DFT results

Gd5Re2C7 in Cmmm was studied in PBE+U, where its average volume per atom equals 14.8 Å3/atom.
LuIn2Bi2As in P-6m2, no. 187 was studied in LDA, where its unit-cell parameter a equals 4.686 Å, its lattice constant c equals 10.95 Å, its calculated density equals 7.159 g/cc, its average nearest-neighbor distance equals 2.733 Å, its minimum first-shell coordination distance d_min of As equals 2.656 Å and its distance from arsenic to the furthest atom in its first coordination sphere equals 2.706 Å.
Ag4PdCuSn2 in Pm (-1.5% biaxial strain in the (001) plane) was studied in PBEsol, where its unit-cell parameter a equals 4.914 Å, its lattice constant b equals 4.580 Å, its lattice constant c equals 5.985 Å, its calculated density equals 10.34 g/cc, its average nearest-neighbor distance equals 2.791 Å and its minimum first-shell coordination distance d_min of Sn equals 2.787 Å.
Within MACE-MPA-0 (machine-learned potential), MnAuNiGe in F-43m, no. 216 is found to have a lowest optical phonon frequency at Γ (imaginary shown as negative) of 92.82 cm⁻¹.